DFT results

B2PN (No. 26) by PET-OMAD-S (machine-learned potential) => energy relative to the composition-weighted average of BN and BP in their P63mc forms 437.1 meV per atom